* ScCr2Te4 [C2/m]: r²SCAN+rVV10 calculated band gap with spin-orbit coupling 0.00 eV
* MgPt6Al5 [C2/m]: r2SCAN meta-GGA calculated band gap with spin-orbit coupling 0.00 eV
* Y12Co5Te [Immm]: r2SCAN meta-GGA calculated band gap with spin-orbit coupling 0.00 eV
* ThGa2 [P6/mmm]: r2SCAN meta-GGA calculated band gap with spin-orbit coupling 0.00 eV; vs expt.: ThGa2 (Cc type, tetragonal, I41/amd): band gap = 0 eV (a metal, no gap)